First-principles data

crystal & symmetry & system & method & remark & result \\
\hline
ferroelectric orthorhombic HfO$_{2}$ & - & H interstitial, net spin 0 μB at charge +1 and 1 μB at charge 0 & HISS & one charge is never the lowest (negative U); from an extrapolated curve; such values missed their lab check & relaxation energy (charge 0, from the geometry of charge +1) 1.43 eV; Huang Rhys factor (charge 0, from the geometry of charge +1) 32 \\
α-quartz SiO2 & P3221 & interstitial O, net spin 1 μB at charge +1 and 0 μB at charge 0, in a metastable form at charge +1 & hybrid DFT (HSE06) & from an extrapolated curve; such values missed their lab check & relaxation energy (charge +1, from the geometry of charge 0) 1.61 eV; Huang Rhys factor (charge +1, from the geometry of charge 0) 39 \\